rhombohedral BaRhF6 in R-3m, oxygen dopant on a fluorine site (O_{F}), substituted fraction x = 1/18 by DFT-LDA -> density of electronic states g(E) within roughly 0.4 eV on either side of the Fermi level 0.664 states/eV per atom